DFT results

r²SCAN-D4//ωB97X-D3(BJ) run on gas-phase dissociative ionization e⁻ + Ru(dmbd)(CO)2 → Ru(dmbd)(CO)⁺ + CO + 2 e⁻, dmbd: 2,3-dimethylbutadiene (remark: not checked against measurements) finished: thermochemical threshold E_th(0 K) = 8.94 eV
harmonic transition-state theory on RPBE//rev-vdW-DF2 run on N,N'-dimethylacetamidinate (Me-amd) dissociation Al(Me-amd)(CH₃)₂* → Al(CH₃)₂* + Me-amd* on Al/Co-terminated CoAl(110), Me-amd: N,N'-dimethylacetamidinate (remark: the barrier may be far too high, as the path may not begin at the reactant's lowest pose) finished: log10 of the reverse reaction rate per site in s⁻¹ at unit coverages and 300 °C = 3.8, log10 of the reactive sticking probability at 300 °C = -14.3